Computed values

| Compound | Space group | Case | Functional | V/N [Å3/atom] |
|---|---|---|---|---|
| PbLa2TiO6 | R32 | external pressure of 6 GPa | r2SCAN+rVV10 | 16 |